Calculated properties

At the r2SCAN level, CsLiSO4 in Pnma shows an average electron effective mass of 0.52 m0.

According to r2SCAN, Na2UN3 in C2/m has an average electron effective mass of 2.50 m0.